| Formula | Symmetry | Case | Theory | Hole mass (harmonic mean over directions) [m_e] |
|---|---|---|---|---|
| Ba2Ag2Cu2SeS3 | Cm, #8 | - | r²SCAN | 0.674 |
| Hf2SSe3 | Pmn21, #31 | two-dimensional (2D) nanosheet, 2-layer stack | r²SCAN+D3(BJ) | 0.209 |